Zr at the Rh/SiO2 coincidence phase boundary, (111) plane of Rh against the O-terminated (0001) plane of α-quartz SiO2, 1 solute per 0.81 nm², 13:4 surface unit cell match, twist angle 13.9°, SiO2 strain -1.5% and -1.5% by PBEsol (remark: not checked against measurements; an idealized interface, with no sites tried inside the SiO2) => E_seg,min (from a bulk Rh substitutional site, negative if bound) -3.64 eV
Rh (fcc) sigma-9 (221)[1-10] symmetric tilt boundary containing Ge, solute swapped for a Rh atom 3.6 Å from the plane of the boundary, one per 0.87 nm² of boundary area by r2SCAN (remark: this method missed its lab check) => E_seg vs. substitutional solute in bulk Rh (E_seg < 0: segregation favored) -0.04 eV
Mo at the Rh(111)/TiN(111) coincidence interface with N-terminated TiN, most compressed Rh site substituted (one solute per 1.00 nm²), 16:13 commensurate cells, misorientation 13.9°, TiN strains -0.4% and -0.4% by r2SCAN (remark: not checked against measurements; an idealized interface, with no sites tried inside the TiN) => E_seg vs. substitutional solute in bulk Rh (E_seg < 0: segregation favored) -0.31 eV
Nb at the Rh/β-Si3N4 coincidence phase boundary, (111) plane of Rh against (0001) plane of β-Si3N4, solute on an Rh site, 0.8 Å from the interface, 1.56 nm²/solute, 25:3 matched surface cells, rotated 30°, Si3N4 strained by 2%/2% by r2SCAN (remark: not checked against measurements; an idealized interface, with no sites tried inside the Si3N4) => E_seg vs. substitutional solute in bulk Rh (E_seg < 0: segregation favored) -0.37 eV
Ni at the coincidence interface of Rh(111) with Si-terminated 3C-SiC(111), substituting on the most compressed Rh site, one solute atom per 0.75 nm², matched at 4:3 surface cells, rotated by 30°, SiC strained by 0.7% and 0.7% by r2SCAN (remark: not checked against measurements; an idealized interface, with no sites tried inside the SiC) => E_seg vs. substitutional solute in bulk Rh (E_seg < 0: segregation favored) -0.11 eV